{"compound": "Li2MoO4", "space_group": "Fd-3m", "method": "DFT (PBEsol)", "shear modulus (Hill average) [GPa]": 38.08, "Young's modulus (Hill average) [GPa]": 97.00, "elastic constant C11 [GPa]": 106.2, "elastic constant C12 [GPa]": 54.11, "elastic constant C44 [GPa]": 49.09}
{"compound": "cubic barium stannate", "space_group": "Pm-3m, no. 221", "system": "under an applied pressure of 2 GPa", "observed": "BaSnO3 (cubic, Pm-3m) at ambient pressure: shear modulus = 99.9 GPa (ceramic), Young's modulus = 244 GPa (ceramic), Poisson's ratio = 0.22 (ceramic)", "method": "PET-OMAD-S (machine-learned potential)", "shear modulus (Hill average) [GPa]": 98.67, "Young's modulus (Hill average) [GPa]": 245.0, "elastic constant C11 [GPa]": 295.5, "elastic constant C12 [GPa]": 89.35, "elastic constant C44 [GPa]": 95.83, "Poisson's ratio (Hill average)": 0.242}